First-principles data

With HSE06, we obtain for V_O–H complex near the a-SiO$_2$/a-InGaZnO$_4$ interface, model 2 (2.1 Å into the amorphous InGaZnO4 from interface 2) (remark: one site in one model; a lower structure may be missing; the passivant doesn't stay bonded at the defect; its depth differs with its charge; not checked against measurements) an E$_b$(H) referenced to H interstitial 5.0 Å inside a-InGaZnO$_4$, bound > 0, E$_F$ = E$_V$ of a-InGaZnO$_4$ of -0.09 eV, an E$_b$(H) referenced to H interstitial 5.0 Å inside a-InGaZnO$_4$, bound > 0, E$_F$ = midgap of a-InGaZnO$_4$ of -0.09 eV and an E$_b$ (positive if bound) vs. interstitial H 5.0 Å into amorphous InGaZnO$_4$, E$_F$ at the conduction band minimum of amorphous InGaZnO$_4$ of -0.09 eV.
Calculations on a pair of neutral Na and P atoms in vacuum (lowest electronic state found, relative to the separate atoms) with scalar-relativistic Hartree-Fock (remark: not checked against measurements) yield an E$_{int}$ at R = 0.1 Å of 12207.4 eV, an E$_{int}$ at R = 0.125 Å of 8575.1 eV, an E$_{int}$ at R = 0.15 Å of 6332.3 eV, an E$_{int}$ at R = 0.2 Å of 3749.5 eV, an E$_{int}$ at R = 0.25 Å of 2364.0 eV and an E$_{int}$ at R = 0.3 Å of 1569.1 eV.
With rev-vdW-DF2//r2SCAN+rVV10, we obtain for CF$_3$COOH on hydroxylated monoclinic HfO$_2$(-111) with 2.3 terminal and 2.3 bridging OH per nm² (coverage 0.76 per nm², intact) (remark: not checked against measurements; at best metastable, as a reacted form is lower in r2SCAN+rVV10; a bond of the surface opens) an electronic adsorption energy ΔE$_{ads}$, exothermic negative of -1.49 eV.
With PBEsol ΔSCF on r2SCAN+rVV10 geometries, we obtain for a surface Cu atom (bonded to 2 H and 9 Cu; 0.1 Å above the adsorbate-free surface's top heavy atom) beside reacted GeH2 (split into Ge (on Cu) and 2 × H (on Cu)) on adsorbate-free Cu (111) facet (coverage 1.14 per nm²) (remark: its lab check passed, but had no case like this; other products may be lower) an E$_B$(Cu 2p3/2) (E$_F$ = 0, calibrated to one experimental line) of 932.88 eV and a Cu 2p3/2 chemical shift referenced to the substrate's own Cu 2p3/2 line of 0.07 eV.
With optB88-vdW//rev-vdW-DF2, we obtain for TiCl$_4$(g) + 4 SiH$_2$I$_2$(g) → TiSi$_2$(s) + 2 SiCl$_2$(g) + 8 HI(g) (remark: this method missed its lab check, putting depositions too far uphill) a reaction energy from total electronic energies of 8.33 eV, a reaction free energy at 200 °C with each gas at 1 bar of 4.86 eV, a reaction free energy at 300 °C with each gas at 1 bar of 4.23 eV and a reaction free energy at 400 °C with each gas at 1 bar of 3.59 eV.
With scalar-relativistic r2SCAN, we obtain for an isolated pair of neutral Sc and Br atoms (lowest electronic state found, positive if the Br end is positive) a μ(R = 2 Å) of -2.49 D and a μ(R = 2.2 Å) of -3.07 D.
Calculations on Co(0001) with adsorbed O$_2$ and no other surface species or termination layer (coverage 1.19 per nm², intact) with r2SCAN+rVV10 (remark: this method missed its lab check; a lower site may have been missed; at best metastable, as a reacted form is lower in r2SCAN+rVV10) yield an electronic adsorption energy ΔE$_{ads}$, exothermic negative of -1.97 eV.
Calculations on a Ga atom (with a share of the trapped electrons; neighbours O at 1.84, 1.89 and 1.98 Å; nearest metal Zn at 2.45 Å; 2.1 Å from the defect) at an O vacancy (charge 0; the missing O was bonded to 1 In, 1 Ga and 2 Zn; nearest metals Zn at 1.8 Å, Ga at 2.1 Å, In at 2.5 Å, Zn at 2.6 Å and Zn at 2.9 Å) in amorphous In-Ga-Zn oxide (In:Ga:Zn = 1:1:2) with r²SCAN (remark: not checked against measurements; a learned potential made the glass; with the core hole its sign may differ) yield an initial-state ΔBE(Ga 1s) vs. the Ga mean in the defect-free film of -0.20 eV and an initial-state Ga 1s core-level shift (CLS) from the same atom's binding energy in the pristine structure of -0.21 eV.
With transition-state theory on PBEsol with r2SCAN+rVV10's prefactor, we obtain for a Ru monomer on Ta(100) (remark: the same calculation in r2SCAN+rVV10 missed its lab check on barriers) an adatom hop rate per path along the easy diffusion direction at 25 °C of 9.9e-20 s⁻¹, an adatom hop rate per path along the easy diffusion direction at 100 °C of 2.1e-13 s⁻¹, an adatom hop rate per path along the easy diffusion direction at 250 °C of 3.5e-06 s⁻¹ and an adatom hop rate per path along the easy diffusion direction at 400 °C of 0.035 s⁻¹.
Calculations on a Ga atom (bonded to 4 O; 3.65 Å from the defect) at an O vacancy (charge 0; the missing O was bonded to 3 In; nearest metals In at 1.5 Å, In at 2.1 Å, In at 2.5 Å, Zn at 2.8 Å and Zn at 3.3 Å) in amorphous phase of In-Ga-Zn-O with 4:2:3 cation stoichiometry with r²SCAN (remark: such values missed their lab check; a learned potential made the glass) yield a C_Q (e²qQ/h) of ⁷¹Ga of 16.4 MHz and a quadrupolar asymmetry parameter η$_Q$ of 0.89.
With ωB97X-D3(BJ), we obtain for the pre-reaction complex in the gas-phase reaction of HfCl$_4$ with Si(OOH)(OSiH$_3$)$_3$ to give Hf(OOSi(OSiH$_3$)$_3$)Cl$_3$ and HCl (singlet; second reactant: a molecular model of a hydroperoxide; surface modeled: silica) a ΔS(298 K, 1 bar) relative to separated reactants of -211.6 J/(mol K), a hafnium–oxygen interatomic distance (shorter additional reactant–reactant bond) of 2.32 angstrom, a Hf-O Mayer bond index for the shorter of the additional bonds between the reactant fragments of 0.33, a Hf···O separation in the longer of the additional bonds joining the reactants of 2.34 angstrom, a Hf–O Mayer bond order (longer extra bond linking the reactants) of 0.27 and a Hirshfeld partial charge summed over the first reactant's atoms of -0.20 e.
With r²SCAN, we obtain for an O atom (bonded to 1 Ga and 2 Zn; to 1 Ga and 3 Zn without the defect; 3.33 Å from the defect) at an O vacancy (charge +2; the missing O was bonded to 1 Ga and 3 Zn; nearest metals Zn at 2.0 Å, Zn at 2.5 Å, Zn at 2.7 Å, Ga at 2.8 Å and Ga at 3.1 Å) in amorphous phase of In-Ga-Zn-O with 1:3:6 cation stoichiometry (remark: not checked against measurements; a learned potential made the glass; includes a lasting rearrangement of the glass; without the cell's charged background, about 0.2 eV higher per unit of positive charge; with the core hole its sign may differ) an initial-state ΔBE(O 1s) vs. the O mean in the defect-free film of -0.26 eV and an initial-state O 1s core-level shift (CLS) from the same atom's binding energy in the pristine structure of -0.51 eV.